With r2SCAN on HSE06 geometries, we obtain for the Zn_{Al}–Be_{Al} complex in wurtzite aluminum nitride (charge +1, spin 3/2, about Cs symmetry, nucleus: N with 3 Al at 1.89 Å, with the most spin) (remark: a lower, rearranged state exists; a state with opposed spins is lower; the ground state is unsure) a quadrupole coupling eQVzz/h of ¹⁴N of 5.45 MHz and a net spin on the atom (in its Voronoi cell) of 0.744 electrons.